Within PBE0-D3(BJ), the gas-phase reaction Y(NEt2)3 → YH(NEt2)2 + EtN=CHMe (remark: not checked against measurements; the saddle lies below the separated products) is found to have a ΔH‡_298K for a single step of 98.1 kJ mol⁻¹ and a ΔS‡ (298 K, 1 bar), one step of 6 J/(mol K).